* oxygen vacancy near the a-HfO2/a-Al2O3 interface, 5.2 Å into the amorphous HfO2 from interface 2, at a site bonded to 4 Hf: hybrid DFT (HSE06) (remark: one site in one model; this method missed its lab check) isotropic part of the 177Hf hyperfine tensor at the atom with the largest spin, charge state +1 132.1 MHz
* vacant O site near the interface of (001)-oriented monoclinic HfO2 on amorphous SiO2, 0.6 Å into the amorphous SiO2 from interface 2, at a site bonded to 1 Hf + 1 Si: hybrid DFT (HSE06) (remark: one site in one model; this method missed its lab check) isotropic part of the 177Hf hyperfine tensor at the atom with the largest spin, charge state -1 -31.4 MHz
* O vacancy near the interfaces of HfO2 over SiO2 on Si(001), 0.1 Å into the amorphous HfO2 from interface 2, the first interface of SiO2 with HfO2, at a site bonded to 2 Hf + 1 Si: hybrid DFT (HSE06) (remark: one site in one model; this method missed its lab check) isotropic part of the 177Hf hyperfine tensor at the atom with the largest spin, charge state -1 124.5 MHz
* oxygen vacancy near the a-HfO2/a-InGaZn4O7 interface, 3.1 Å into the amorphous HfO2 from interface 2, at a site bonded to 3 Hf + 1 Zn: hybrid DFT (HSE06) (remark: one site in one model; this method missed its lab check) isotropic part of the 177Hf hyperfine tensor at the atom with the largest spin, charge state +1 145.2 MHz
* O vacancy near the a-HfO2/monolayer-WSe2 interface, 3.5 Å into the amorphous HfO2 from interface 2, at a site bonded to 4 Hf: HSE06+D3(BJ) (remark: one site in one model; this method missed its lab check) isotropic part of the 177Hf hyperfine tensor at the atom with the largest spin, charge state +1 217.3 MHz